When hexagonal Ti₄ZnN₃ (P6₃/mmc, #194) is calculated with r2SCAN+D3(BJ)-ATM, the average DOS within approximately ±0.4 eV of the Fermi level is 0.446 states/eV per atom.
When orthorhombic Sc₂InN (Cmcm, #63) is calculated with DFT-LDA, the average DOS within approximately ±0.4 eV of the Fermi level is 0.546 states/eV per atom.
When a neutral Si vacancy (V_Si) (site 2 of 3) in trigonal Ta₄MoSi₃C₈ (P3m1, #156) (48 atoms per supercell) is calculated with HSE12s, the average DOS within approximately ±0.4 eV of the Fermi level is 0.296 states/eV per atom.
When C substituting for N (C_N) (next to 5 Sc and 1 Ti) in orthorhombic Sc₃TiN₄ (Cmmm, #65) (substitution level 1/16) is calculated with r2SCAN+D3(BJ), the average DOS within approximately ±0.4 eV of the Fermi level is 0.159 states/eV per atom.
We ran HSE06 hybrid DFT on Ga substituting for In (Ga_In) (8-fold site) in monoclinic La₃Zn₈In₃ (C2/m, #12) (substitution level 1/6) and found that its average DOS within approximately ±0.4 eV of the Fermi level is 0.423 states/eV per atom.
We ran HISS on cubic Sr₂Ca₆IrPd (Fm-3m, #225) and found that its average DOS within approximately ±0.4 eV of the Fermi level is 0.595 states/eV per atom.
We ran DFT-LDA on a neutral Si-on-Pt antisite in CoPtSi (F-43m) (24-atom cell) and found that its average DOS within approximately ±0.4 eV of the Fermi level is 0.433 states/eV per atom.
When a neutral Ti vacancy (V_Ti) (site 2 of 2) in orthorhombic Ti₃NbGe₈ (C222, #21) (24 atoms per supercell) is calculated with DFT (PBEsol), the average DOS within approximately ±0.4 eV of the Fermi level is 0.422 states/eV per atom.
When vanadium substituting for Ta in A15 Ta₃Au (Pm-3n, #223) (substitution level 1/24) is calculated with HISS, the average DOS within approximately ±0.4 eV of the Fermi level is 0.708 states/eV per atom, the spin polarization near EF is 1.26 %, the net μ_spin per cell is 5.589 μB and the maximum site-projected spin moment is 2.110 μB.
We ran r2SCAN meta-GGA on Al substituting for Si (Al_Si) in orthorhombic Hf₄SiN₂ (Cmcm, #63) (substitution level 1/4) and found that its average DOS within approximately ±0.4 eV of the Fermi level is 0.367 states/eV per atom.
When a neutral Ni vacancy (V_Ni) in monoclinic Pd₃NiSi₄ (Pm, #6) (32 atoms per supercell) is calculated with HSE06 hybrid DFT, the average DOS within approximately ±0.4 eV of the Fermi level is 0.228 states/eV per atom.
We ran DFT (PBEsol) on Ni substituting for Pt (Ni_Pt) (site 1 of 5) in tetragonal Pt₁₂InSn₃ (P4/mmm, #123) (substitution level 1/24) and found that its average DOS within approximately ±0.4 eV of the Fermi level is 0.446 states/eV per atom.